{"compound": "cubic NbRu", "space_group": "No. 221", "system": "with the lattice vectors of VRu", "method": "r2SCAN+SOC", "density of states within about 0.2 eV of the Fermi level [states/eV per atom]": 1.113}
{"compound": "RuCo4Ni3", "space_group": "Pmm2", "method": "DFT (r2SCAN)", "density of states within about 0.2 eV of the Fermi level [states/eV per atom]": 0.950, "spin polarisation near the Fermi level [%]": -52.52, "largest spin moment on one atom [μB]": 2.033}
{"compound": "tetragonal SrMnAs", "space_group": "No. 129", "system": "pressure: 4.5 GPa", "method": "PBEsol+SOC", "density of states within about 0.2 eV of the Fermi level [states/eV per atom]": 0.456, "largest spin moment on one atom [μB]": 1.883, "largest orbital moment on one atom, in size [μB]": 0.025}
{"compound": "Cr6RuPd", "space_group": "Pm-3", "method": "OFR2", "density of states within about 0.2 eV of the Fermi level [states/eV per atom]": 1.199}
{"compound": "tetragonal SmMn₂Ga₂", "space_group": "No. 139", "method": "PBEsol+U", "remark": "not the ground state", "density of states within about 0.2 eV of the Fermi level [states/eV per atom]": 1.197, "spin polarisation near the Fermi level [%]": -11.83, "largest spin moment on one atom [μB]": 5.529}
{"compound": "trigonal Si₄GeSn₃", "space_group": "No. 156", "system": "biaxial ε∥ = -0.8%, (0001) plane", "method": "WC", "density of states within about 0.2 eV of the Fermi level [states/eV per atom]": 0.026}
{"compound": "orthorhombic YCrFeCoC", "space_group": "No. 47", "system": "biaxial ε∥ = -3%, (001) plane", "method": "DFT (LDA)", "density of states within about 0.2 eV of the Fermi level [states/eV per atom]": 0.912, "spin polarisation near the Fermi level [%]": -7.65, "largest spin moment on one atom [μB]": 0.906, "energy relative to the unstrained cell [meV/atom]": 30.32, "mean in-plane stress, positive in tension [GPa]": -15.15}
{"compound": "MnP-type IrSi", "space_group": "Pnma", "system": "+3% uniaxial strain along [010]", "method": "hybrid DFT (HSE06)", "density of states within about 0.2 eV of the Fermi level [states/eV per atom]": 0.347}
{"compound": "tetragonal NbV₄Pd₅", "space_group": "No. 123", "method": "DFT (r2SCAN)", "density of states within about 0.2 eV of the Fermi level [states/eV per atom]": 0.917}
{"compound": "tetragonal Mn₂Fe₃Pd₂", "space_group": "No. 107", "system": "with the lattice vectors of Mn₂Fe₃Ni₂", "method": "DFT (PBEsol)", "remark": "doubtful", "density of states within about 0.2 eV of the Fermi level [states/eV per atom]": 0.989, "spin polarisation near the Fermi level [%]": 21.86}
{"compound": "Sn2HfS4Se2", "space_group": "C2/m", "system": "on the lattice of Sn2PtS4Se2", "method": "SG4", "density of states within about 0.2 eV of the Fermi level [states/eV per atom]": 0.075}
{"compound": "PtCu3", "space_group": "Pmm2", "method": "DFT (r2SCAN)", "density of states within about 0.2 eV of the Fermi level [states/eV per atom]": 0.327, "mean Fermi velocity [10⁵ m/s]": 6.573}
{"compound": "hexagonal FeCoCd", "space_group": "No. 194", "method": "DFT (PBEsol)", "density of states within about 0.2 eV of the Fermi level [states/eV per atom]": 1.048, "spin polarisation near the Fermi level [%]": -64.43, "largest spin moment on one atom [μB]": 2.662}
{"compound": "tetragonal SrLi₄Ge₃", "space_group": "No. 123", "system": "with the lattice vectors of SrMg₄Ge₃", "method": "DFT (PBEsol)", "density of states within about 0.2 eV of the Fermi level [states/eV per atom]": 0.494}
{"compound": "cubic SrSiS₃", "space_group": "No. 221", "method": "DFT (PBEsol)", "density of states within about 0.2 eV of the Fermi level [states/eV per atom]": 0.379, "shear modulus (Hill average) [GPa]": 42.42, "Young's modulus (Hill average) [GPa]": 107.6, "elastic constant C11 [GPa]": 131.9, "elastic constant C12 [GPa]": 50.02, "elastic constant C44 [GPa]": 43.45}
{"compound": "trigonal Ge₂Te₃", "space_group": "No. 162", "method": "rev-vdW-DF2", "density of states within about 0.2 eV of the Fermi level [states/eV per atom]": 0.441}